{"formula": "diamond cubic Si", "case": "Ta at an interstitial site, q = 0, S = 1/2, approximately C_3v symmetry", "xc": "DD-PBE0 on HSE06 geometries", "remark": "sensitive to the k-mesh", "spin population summed over all Si atoms [electrons]": 0.71, "spin population summed over all Ta atoms [electrons]": 0.29}